Within DFT-PBE, monoclinic MgZnGe2O4 (Pm, #6) is found to have a calculated minimum direct band gap of 2.417 eV. ZrO2 (Pbcn) was studied in DFT-PBEsol (remark: doubtful: it relaxed to a cell whose proportions differ from the given one's by over 8%), where its electron band mass equals 0.76 m0. Within DFT-PBEsol, SnSiO4 (Cmmm) is found to have an enthalpy of formation of -2.17 eV/atom. Within DFT-PBE, trigonal Ge11Sn (P3m1, #156) is found to have a mass density of 5.106 g/cm^3, a mean distance to the closest neighbouring atom of 2.515 Å, a lattice parameter along the a axis of 4.112 Å, a c of 20.38 Å and an avg. NN distance at the Sn site (4 neighbors) of 2.619 Å. Within PBEsol+D3, LiAsI4 (C2/m) is found to have an electron band mass of 0.36 m0. Within PET-OMAD-S+D3(BJ) (machine-learned potential), bromellite (beryllium oxide) (under uniaxial strain of +0.8% in the [0001] direction) is found to have an E_strained − E_unstrained of 0.647 meV/atom and a uniaxial stress (+ tensile, − compressive) of 3.809 GPa. tetragonal LaAl4 (I4/mmm, #139) (with the lattice vectors of SrAl4) was studied in DFT-PBEsol (remark: without LO-TO splitting), where its highest-frequency Γ mode without LO–TO splitting equals 361 cm^-1. monoclinic HfTiCr2N4 (P2/m, #10) was studied in MACE-MPA-0 (machine-learned potential), where its volume per atom equals 9.6 A^3/atom. rhombohedral Na2MgC2O6 (R-3, #148) was studied in DFT (r2SCAN), where its electron band mass equals 1.19 m0. Within DFT-PBE, BaCl2 (P-62m) is found to have a VRH shear modulus G of 13.38 GPa, a VRH-averaged elastic modulus E of 35.37 GPa, a C11 of 51.69 GPa, a C12 of 29.39 GPa and a C13 of 21.90 GPa. Within DFT-PBEsol, trigonal Fe5Pd (P-3m1, #164) (remark: not the ground state) is found to have a volume per atom of 12.2 A^3/atom. orthorhombic Pt3HgO6 (Cmmm, #65) was studied in rSCAN, where its electron band mass equals 5.45 m0. trigonal Al3P2Sb (P3m1, #156) was studied in LDA+SOC (remark: doubtful: the gap is so narrow that the bands may be crossed or inverted), where its calculated band gap E_g equals 0.06 eV. Within DFT-PBEsol, trigonal ordered In0.5Ga0.5As (P3m1, #156) is found to have a volume per atom of 25.4 A^3/atom. tetragonal Sr2BiNbO6 (I4/m, #87) was studied in DFT (LDA), where its electron band mass equals 0.55 m0. 2H-tungsten diselenide (P6_3/mmc, #194) (under biaxial strain of +1% in the (0001) plane) was studied in MACE-MPA-0+D3(BJ) (machine-learned potential), where its E_strained − E_unstrained equals 2.730 meV/atom and its mean in-plane stress σ_∥ (positive = tensile) equals 2.076 GPa. Within DFT-PBEsol, Ba2HfZrO6 (P4/mmm) (-0.5% uniaxial strain along [110]) is found to have an E_strained − E_unstrained of 0.323 meV/atom and a uniaxial stress (+ tensile, − compressive) of -1.229 GPa. trigonal HfZrCN (P3m1, #156) was studied in DFT (r2SCAN) (remark: doubtful: it includes the strain energy of another functional's geometry), where its enthalpy of formation equals -1.42 eV/atom. Ti4C3N (Pm-3m) was studied in DFT (r2SCAN), where its mean density of states in a window of roughly ±0.2 eV centred on E_F equals 0.199 states/eV per atom. Within DFT (r2SCAN), monoclinic V5O12 (C2, #5) is found to have a largest single-site spin moment (m_max) of 0.731 μ_B. Within DFT (r2SCAN), monoclinic ordered GeS0.25Se1.75 (C2, #5) (under biaxial strain of +1% in the (010) plane) is found to have a lattice parameter along the a axis of 11.21 Å, a b lattice parameter of 5.925 Å, a c of 11.32 Å, a mass density of 4.305 g/cm^3, a mean distance to the closest neighbouring atom of 2.341 Å and a shortest bond length from S to its first coordination sphere of 2.249 Å. Within DFT (LDA), tetragonal Mn2AgAl (P4/mmm, #123) (FM ordering) is found to have a lattice parameter along the a axis of 2.694 Å, a c of 7.300 Å, a mass density of 7.669 g/cm^3 and a mean distance to the closest neighbouring atom of 2.586 Å. Within optB88-vdW, tetragonal Sc2InAl2N5 (I4/mmm, #139) is found to have a calculated minimum direct band gap of 0.817 eV. orthorhombic HfZr2MoN4 (Pmm2, #25) was studied in SevenNet-l3i5 (machine-learned potential), where its volume per atom equals 11.7 A^3/atom. Within SevenNet-l3i5 (machine-learned potential), PdPtGaAl (P4mm) (remark: doubtful: it relaxed to a cell whose proportions differ from the given one's by over 8%) is found to have an enthalpy of formation of -0.76 eV/atom. cubic barium titanate was studied in SevenNet-0 (machine-learned potential), where its VRH shear modulus G equals 98.24 GPa, its VRH-averaged elastic modulus E equals 244.7 GPa, its C11 equals 273.9 GPa, its C12 equals 103.2 GPa and its C44 equals 107.9 GPa. In experiments on BaTiO3 (Pm-3m), the Young's modulus is 120 GPa (cubic, ceramic, above Tc), the C11 is 214 GPa (cubic), the C12 is 140 GPa (cubic) and the C44 is 108 GPa (cubic, single crystal, paraelectric phase). In experiments on BaTiO3 (P4mm), the shear modulus is 38 GPa (ceramic, 298 K, about 99% dense, ultrasonic). Within GFN1-xTB (tight binding), monoclinic ordered MoS1.75Se0.25 (Pm, #6) (under biaxial strain of -3% in the (001) plane) (remark: doubtful: it relaxed to a cell whose proportions differ from the given one's by over 8%) is found to have an E_strained − E_unstrained of 19.80 meV/atom and a mean in-plane stress σ_∥ (positive = tensile) of -6.101 GPa. Within PBE+U, triclinic Na2CoC2O6 (P-1, #2) is found to have a lattice parameter along the a axis of 4.984 Å, a b lattice parameter of 4.990 Å and a c of 6.230 Å. Within PBE+U, tetragonal Sr2NiTeO6 (I4/m, #87) (remark: not the ground state) is found to have a magnetization M of 0.20 μB per atom. Within DFT-PBEsol, tetragonal LaRu2Cd2B (P4/mmm, #123) (under biaxial strain of +1.5% in the (001) plane) is found to have an ε_⊥ (normal to the (001) plane) of -1.385 %. Within PET-OMAD-S (machine-learned potential), monoclinic Ge2Bi2Te5 (Cm, #8) ((010) biaxial strain, ε_∥ = +2%, ε_⊥ = 0) is found to have an E_strained − E_unstrained of 5.541 meV/atom and a mean in-plane stress σ_∥ (positive = tensile) of 1.346 GPa. Within DFT (r2SCAN), orthorhombic Ru2NiAl3 (Pmmm, #47) is found to have a mean density of states in a window of roughly ±0.4 eV centred on E_F of 0.327 states/eV per atom.